DFT results

Compound; Space group; System; Method; Remark; Result
trigonal SnIn2Rh2; P-3m1; -; PBEsol; -; "electronic density of states near the Fermi level (within about 0.2 eV) 0.436 states/eV per atom; Voigt–Reuss–Hill shear modulus 53.75 GPa; VRH Young's modulus 142.6 GPa; elastic stiffness constant C11 206.0 GPa; elastic stiffness constant C12 105.1 GPa; elastic stiffness constant C13 96.47 GPa"
hexagonal In3Ni3Mg2; P6_3/mcm; -; r2SCAN+SOC; -; electronic density of states near the Fermi level (within about 0.4 eV) 0.365 states/eV per atom
(110) orthorhombic Ba3O surface; Cmme; thickness t = 12.0 Å; TM; -; electronic density of states near the Fermi level (within about 0.2 eV) 1.250 states/eV per atom
(010) orthorhombic W2B3 surface; Imm2; thickness t = 12.3 Å; HISS; doubtful: it includes the strain energy of another functional's geometry; surface energy σ 3.92 J/m^2
orthorhombic calcium hafnate; -; -; HSE06; -; "theoretical largest eigenvalue gap in the neighborhood of the Fermi level 6.146 eV; theoretical occupied-unoccupied gap 6.146 eV"
CoFe; Pm-3m; (110) surface, 9.9 Å film; r2SCAN; -; surface energy σ 2.68 J/m^2
orthorhombic ZnCu2Pt6; Fmmm; -; HISS; -; electronic density of states near the Fermi level (within about 0.4 eV) 0.469 states/eV per atom
(11-20) trigonal Al2Ga2P3As surface; P3m1; thickness t = 3.9 Å; r2SCAN; -; VBM depth below vacuum 6.03 eV
orthorhombic Pb2CaTe3; Immm; -; PBEsol; -; average electron effective mass 0.16 mₑ
ZrHf2S4Se2; -; Nb_Zr in a sheet, 1 of 4 replaced; HSE06; doubtful; theoretical largest eigenvalue gap in the neighborhood of the Fermi level 1.054 eV
(10-10) hexagonal AgZr2Sc6 surface; P-62m; thickness t = 7.3 Å; r2SCAN; -; "average distance from each atom to its closest neighbor 2.939 angstrom; geometric slab thickness excluding atomic radii 5.386 angstrom; minimum nearest-neighbour distance 2.778 angstrom"
cubic lithium orthoniobate (Li3NbO4); I-43m; N_O (next to 3 Li and 3 Nb), 1 of 16 replaced; GW (G0W0 from r2SCAN); -; "theoretical largest eigenvalue gap in the neighborhood of the Fermi level 2.870 eV; theoretical occupied-unoccupied gap 2.274 eV"
tetragonal Cu5Ta; P4/mmm; -; OFR2; doubtful: it includes the strain energy of another functional's geometry; heat of formation 0.07 eV/atom
Hf4ZrRh; P4/mmm; (110) surface, 9.1 Å film; PET-OMat-S (machine-learned potential); -; surface energy σ 1.47 J/m^2
tetragonal Mg2KCsSb2; P4mm; neutral V_Cs, 24-site supercell; PBEsol+D3; -; "theoretical largest eigenvalue gap in the neighborhood of the Fermi level 1.280 eV; theoretical occupied-unoccupied gap 0.000 eV"
Mn3Fe; P63/mmc; -; MS1; -; electronic density of states near the Fermi level (within about 0.2 eV) 1.213 states/eV per atom
monoclinic MoW3S7Se; Pm; Br_S (site 6 of 7), 1 of 28 replaced; HSE06; doubtful: it includes the strain energy of another functional's geometry; energy of substitution 2.49 eV
rhombohedral Cu6Pt; R-3m; neutral V_Pt, 28-site supercell; r2SCAN; doubtful: the result may have an error that comes from the set-up or the analysis; average displacement of first-nearest-neighbor atoms away from the defect site -0.201 angstrom
trigonal VMo2WTe8; P3m1; -; r2SCAN+rVV10; -; maximum local spin moment 1.234 Bohr magnetons
monoclinic TiTa2HfO8; Cm; -; HSE06; -; electronic density of states near the Fermi level (within about 0.4 eV) 0.079 states/eV per atom
rhombohedral V2CAs2; R-3m; -; vdW-DF-cx; doubtful: it includes the strain energy of another functional's geometry; heat of formation -0.42 eV/atom
(001) tetragonal Al2Cu3Au surface; I4_1/amd; thickness t = 23.0 Å; HSE12s; -; theoretical E_gap 0.00 eV
ordered Zr0.5Ti0.5Mn2; -; slab cut parallel to the (10-10) plane, ≈12-Å-thick layer; HSEsol; -; work function Φ 3.62 eV
tetragonal SnAl3Pt4La2; P-4m2; -; PBEsol; -; electronic density of states near the Fermi level (within about 0.4 eV) 0.586 states/eV per atom